Simulation summary

formula; symmetry; system; method; result; expt.
Mn2FeGe3; Cmmm, no. 65; -; r²SCAN; "modulus of rigidity 83 GPa; elastic modulus 205 GPa"; -
ordered As2Te1.5Se1.5; Cm, no. 8; -; HSE06; "computed minimum direct energy gap 0.72 eV; computed E_g^SOC 0.61 eV"; As2Te1.5Se1.5 (alloy, amorphous): optical gap 0.94 eV (optical absorption edge)
Ca2GdO3; P-3m1; (10-11) surface; r²SCAN; E_vac − E_F 3.13 eV; -
Nb5N6; P63/mcm, no. 193; molybdenum dissolved at low concentration; r²SCAN; "enthalpy of solution of Mo -0.21 eV; ΔH_sol(Mo) at saturation 0.20 eV; ΔV per Mo atom -0.3 Å3"; -